First-principles data

compound, space group, system, theory, result
Sc₃ZrPd₂, P4/mmm, -, DFT (r2SCAN), formation energy -0.61 eV per atom
CsRbK2OI2, I4mm, "neutral Rb vacancy, 35-atom cell", hybrid DFT (HSE06), computed widest gap near the Fermi level 1.909 eV; computed gap between filled and empty levels 0.593 eV; net spin moment of the cell 1 μB; largest spin moment on one atom 0.912 μB
V₅Al₄ (110), I4/mmm, 12.2 Å film, DFT (r2SCAN), mean distance to the nearest neighbour 2.570 Å; distance between the film's outermost nuclei 10.12 Å; shortest distance between two atoms 2.519 Å
magnesium boronitride, P6₃/mmc, "point defect P_N (5-fold site), 1 in 24", DFT (r2SCAN), lattice constant a 3.577 Å; lattice constant c 16.20 Å; mean distance from the doped site to its 5 nearest neighbours 2.319 Å; change in volume per atom 3.647 %